Calculated properties

r2SCAN+D3(BJ) gives Sr4Zn2SbAsBi2 in Cm (remark: doubtful: it includes the strain energy of another functional's geometry) a ΔH_mix relative to Sr₂ZnAsBi (Cmc21) and Sr₂ZnSbBi (Cmc21) of 7.097 meV/atom.